We ran harmonic transition-state theory on optB88-vdW//rev-vdW-DF2 on the reaction Rh(C2H4)2(Cp)* + O* → Rh(C2H4)2* + cyclo[CH(O)CHCHCHCH]* on Rh(100) (remark: the same calculation in rev-vdW-DF2 missed its lab check on barriers; the saddle is only one stage's, and another may be higher; DFT didn't follow the whole path) and found that its log10 of the backward rate constant in s⁻¹ (300 °C, per site at unit coverages) is -2.1.

When Zr on Al's site next to a vacancy of N in wurtzite AlN [P63mc] (charge +1, spin 1/2, about Cs symmetry, nucleus: Al with 4 N at 1.89 to 1.90 Å, 3.19 Å from the atom with the most spin) is calculated with DFT-HSE06 (remark: the isotropic part lacks core polarization), the principal ²⁷Al hyperfine value (smallest in size) is 8.80 MHz, the principal ²⁷Al hyperfine value (middle in size) is 9.66 MHz and the principal ²⁷Al hyperfine value (largest in size) is 11.9 MHz.

When amorphous HfO$_{2}$ with one added Zr atom (defect charge +3, E$_{F}$ at mid-gap, mean over cells (lowest-energy site in each)) is calculated with DD-PBE0 on r²SCAN geometries (remark: not checked against measurements; a learned potential made the glass; charge or spin leaves the guest in some cells), the solution energy (against a free Zr atom) is -9.01 eV.

When an In atom (neighbours O at 2.17, 2.18, 2.20 and 2.30 Å; nearest metal Zn at 3.07 Å; 5.39 Å from the defect) with the most spin in its sphere at an O vacancy (charge +1; the missing O was bonded to 1 In, 1 Ga and 2 Zn; nearest metals Ga at 2.0 Å, In at 2.1 Å, Zn at 2.7 Å, Zn at 2.8 Å and In at 3.3 Å) in InGaZnO$_{4}$ (amorphous, low density, 4.75 g/cm³) is calculated with LAK on r²SCAN geometries (remark: not checked against measurements; a learned potential made the glass; the isotropic part lacks core polarization; this form is never the stable one in HSE06), the isotropic ¹¹⁵In hyperfine coupling is 3546 MHz, the principal ¹¹⁵In hyperfine value (smallest in size) is 3484 MHz, the principal ¹¹⁵In hyperfine value (middle in size) is 3487 MHz and the principal ¹¹⁵In hyperfine value (largest in size) is 3666 MHz.

We ran RPBE on S diffusion in fcc Ir along the Σ3 (112) symmetric tilt grain boundary with tilt axis [1-10] (remark: the same calculation in r2SCAN missed its lab check) and found that its segregation energy from its most stable site in bulk Ir (negative if bound) is -1.05 eV.

When Hf$_{0.5}$Zr$_{0.5}$O$_{2}$ (polar orthorhombic, Pca2_1) co-doped with La on 6.25% and Ce on 3.12% of cation sites, with charge-compensating vacancies on 1.56% of the O sublattice (zero pressure, single Zr$_{15}$Hf$_{14}$La$_{2}$CeO$_{63}$ SQS realization, uniform (no nucleation or domain walls) switching through the tetragonal phase) is calculated with r²SCAN+rVV10 (remark: not checked against measurements; the tetragonal structure is distorted), the switching barrier is 49.7 meV per formula unit, the energy of the reversed state relative to the start, with the dopants left in place is 34.5 meV per formula unit and the spontaneous polarization (half the charge switched along c) is 45.1 μC/cm².

When a freestanding (010)-oriented nonpolar Pbcn Hf$_{0.5}$Zr$_{0.5}$O$_{2}$ thin film with a thickness of 6 cation layers (4.9 x 5.7 x 5.2 Å reference cell for hkl, interleaved Hf and Zr planes, top and bottom surfaces each with 1 H$_{2}$O adsorbed per 26 Å² cell) is calculated with r²SCAN+rVV10 (remark: not checked against measurements; it may have no barrier to the lower form; sensitive to the arrangement of H; only metastable), the mean bond length of H2O bound to 1 cation (at the face with the lower vacuum level) is 2.26 Å and the mean Bader charge of H2O bound to 1 cation (at the face with the lower vacuum level) is 0.01 e.

When Be on Ga's site next to Cd on Ga's site in wurtzite GaN [P63mc] (in its lowest form at each charge) is calculated with DD-r²SCAN (remark: the pair may not be bound; not checked against measurements), the transition level above valence band (-1/-2) is 1.51 eV, the pressure coefficient of the transition level's height above the valence band (-1/-2) is 4 meV/GPa and the pressure coefficient of the transition level's depth below the conduction band (-1/-2) is 34 meV/GPa.